Simulation summary

According to HSE06 hybrid DFT, the (11-20) facet of Al3Cu3Ir2 in P3m1, No. 156 (10.4 Å film) (remark: doubtful: it includes the strain energy of another functional's geometry) has a surface energy σ of 1.65 J m-2. According to r²SCAN+rVV10, the (010) facet of CdCu2GeS3Se in Cm, No. 8 (3.9 Å film) has a surface energy σ of 0.66 J m-2. According to MS-PBEl, the (110) facet of Al2SiSe in I-42d, No. 122 (10.1 Å film) (remark: doubtful: it includes the strain energy of another functional's geometry) has a surface energy σ of 0.72 J m-2. At the DFT (PBEsol) level, the (11-20) facet of VLa2MgO6 in R-3, No. 148 (11.1 Å film) shows a surface energy σ of 1.09 J m-2. According to vdW-DF2, the (100) surface of LuPb2 in I4/mmm (11.5 Å film) (remark: doubtful: it includes the strain energy of another functional's geometry) has a surface energy σ of 0.54 J m-2. According to r²SCAN+SOC, the (100) facet of InPt2Pu2 in P4/mbm, No. 127 (3.8 Å film) (remark: not the ground state; doubtful: it includes the strain energy of another functional's geometry) has a surface energy σ of 1.26 J m-2. According to PET-OMAD-S (machine-learned potential), the (001) facet of body-centered cubic Ta (8.2 Å film) has a surface energy σ of 2.75 J m-2. Experimentally, Ta (Im-3m) has a mean surface energy of 2.5 J/m² (solid at melting point). At the DFT (PBEsol) level, the (11-20) facet of CaHSBr in P6_3mc, No. 186 (4.3 Å film) shows a surface energy σ of 0.27 J m-2. According to r²SCAN+rVV10, the (100) surface of CoPdSi in P4/nmm (7.0 Å film) (remark: doubtful: it includes the strain energy of another functional's geometry) has a surface energy σ of 2.41 J m-2. At the r²SCAN+SOC level, the (110) surface of CuAuSn in F-43m (8.6 Å film) shows a surface energy σ of 0.84 J m-2. According to MACE-MPA-0 (machine-learned potential), the (001) facet of NiTa2Si2 in C2/m, No. 12 (8.0 Å film) has a surface energy σ of 2.42 J m-2. At the DFT-LDA level, the (11-20) facet of Al3InAs3Sb in P3m1, No. 156 (6.2 Å film) (remark: doubtful: it includes the strain energy of another functional's geometry) shows a surface energy σ of 0.73 J m-2. At the DFT (PBEsol) level, the (010) facet of CdLi2GeS4 in Pmn2_1, No. 31 (13.6 Å film) shows a surface energy σ of 0.24 J m-2. According to PET-MAD-S 1.6 (machine-learned potential), the (10-11) surface of Ca4Zn2Al in R-3m (8.7 Å film) has a surface energy σ of 0.58 J m-2. At the r2SCAN meta-GGA level, the (100) facet of Cu9ScCa2 in C2/m, No. 12 (12.2 Å film) shows a surface energy σ of 1.08 J m-2. At the HSEsol level, the (100) surface of YCo2Ge2 in P4/nmm (4.0 Å film) (remark: doubtful: it includes the strain energy of another functional's geometry) shows a surface energy σ of 1.79 J m-2. According to MACE-MPA-0 (machine-learned potential), the (100) facet of ZnCdMg2O4 in I-42m, No. 121 (11.8 Å film) has a surface energy σ of 2.06 J m-2. According to r2SCAN meta-GGA, the (11-20) facet of CuYSe2 in P3m1, No. 156 (6.1 Å film) has a surface energy σ of 0.69 J m-2. According to DFT (PBEsol), the (11-20) facet of NiPt2Ru3 in P3m1, No. 156 (8.1 Å film) has a surface energy σ of 2.91 J m-2. According to DFT (PBEsol), the (11-20) facet of Cu2SrSe2 in P-3m1, No. 164 (8.2 Å film) has a surface energy σ of 0.45 J m-2. According to HSE06 hybrid DFT, the (110) facet of AgY3Mg2 in P4/mmm, No. 123 (10.4 Å film) (remark: doubtful: it includes the strain energy of another functional's geometry) has a surface energy σ of 1.04 J m-2. At the LDA (VWN) level, the (100) facet of Pd2Mg in Pnma, No. 62 (10.9 Å film) (remark: doubtful: it includes the strain energy of another functional's geometry) shows a surface energy σ of 1.76 J m-2. According to SevenNet-0 (machine-learned potential), the (10-10) surface of V2CrB6 in P6/mmm (8.9 Å film) has a surface energy σ of 2.46 J m-2. At the vdW-DF-C09 level, the (100) facet of Ir2LaMg4 in P4_2/mnm, No. 136 (4.2 Å film) (remark: doubtful: it includes the strain energy of another functional's geometry) shows a surface energy σ of 1.55 J m-2. At the EAM (force field) level, the (110) surface of Ru in Fm-3m (16.0 Å film) shows a surface energy σ of 2.90 J m-2. According to r²SCAN+rVV10, the (100) facet of TaHfVC3 in I4mm, No. 107 (4.7 Å film) has a surface energy σ of 3.76 J m-2. According to HSE12, the (010) facet of IrTi4Zr in C2/m, No. 12 (4.5 Å film) (remark: doubtful: it includes the strain energy of another functional's geometry) has a surface energy σ of 2.00 J m-2. According to DFT (PBEsol), the (110) facet of Al5Pt4Rh in P4/m, No. 83 (19.1 Å film) has a surface energy σ of 1.84 J m-2. According to vdW-DF-C09, the (100) facet of GaZnCuIr in I-4m2, No. 119 (5.7 Å film) (remark: doubtful: it includes the strain energy of another functional's geometry) has a surface energy σ of 2.12 J m-2. At the r2SCAN meta-GGA level, the (001) facet of AlLuO3 perovskite (10.2 Å film) shows a surface energy σ of 1.90 J m-2. At the SevenNet-l3i5 (machine-learned potential) level, the (11-20) surface of Mg4Ag3Ge in R-3m (9.3 Å film) shows a surface energy σ of 0.57 J m-2. According to PET-OMAD-S (machine-learned potential), the (110) facet of AlIr2Mo in P4/mmm, No. 123 (4.0 Å film) has a surface energy σ of 2.83 J m-2.